Fe9 Sb8 Ta7 in P-42m, #111 by r2SCAN => calculated density 11.05 g/cm3, cohesive energy 5.03 eV per atom
N3 Sc2 Zr1 in Immm, #71 by r2SCAN+rVV10, from the optical spectrum => free-carrier plasma energy 5.66 eV
La4 O19 Re6 in I23, #197 by r2SCAN => magnetic moment 0.0 μB/atom
delafossite cuprous ferrite, double counting: following, bands: pbesol, kelvin: 600, wavelength: 633 by PBEsol+DMFT at 600 K with no U on the anions => paramagnetic band gap in the DMFT optical calculation 1.8 eV, DMFT reflectance at 633 nm 20 %, α_DMFT(λ = 633 nm) 0.3 per μm, photon energy at which an insulator's DMFT absorption coefficient reaches 5 μm⁻¹ 2.6 eV, DMFT-calculated solar absorptivity at a film thickness of 200 nm 20 % [lab value: CuFeO2 (delafossite, R-3m): band gap = 1.5 eV (indirect, approximate)]